First-principles data

| formula | symmetry | theory | result | measured |
|---|---|---|---|---|
| Gd2C3N6 | C2/m | r2SCAN+rVV10 | theoretical band gap 2.77 eV | - |
| NiBa2TlO5 | Imma | r2SCAN+U | largest atom-resolved magnetic moment 1.80 Bohr magnetons; μ0M 0.00 T; magnitude of the spin polarization at the Fermi level 0.0 %; energy change from FM to the most stable non-FM ordering -165 meV per magnetic atom | - |
| rhombohedral perovskite cesium germanium iodide | - | PBE0 | electronic band gap at the PBE0 level 1.56 eV | band gap = 1.6 eV |
| USiO5 | P4/n | r²SCAN | elastic shear modulus 51 GPa; E 116 GPa | - |
| KAl(OH)4 | I41/a | r²SCAN | formation energy from the elements -1.78 eV atom⁻¹ | - |
| ScHgKO3 | P-1 | r²SCAN | elastic shear modulus 24 GPa; E 62 GPa | - |
| VNaH4 | P4/nmm | r²SCAN | formation energy from the elements -0.15 eV atom⁻¹ | - |
| nickel indium sulfide | Imma | r²SCAN | net magnetic moment μ 0.00 Bohr magnetons per atom | - |